We ran AM05 on the (010) Co₂PtNi₄ surface [Imm2, orthorhombic] (7.0 Å thin film) and found that its net spin moment is 0.98 μB per atom.
We ran MACE-MPA-0 (machine-learned potential) on Mn substituting for Fe in EuFe4P12 [Im-3] (1 in 8) and found that its ΔE_sub is 0.36 eV.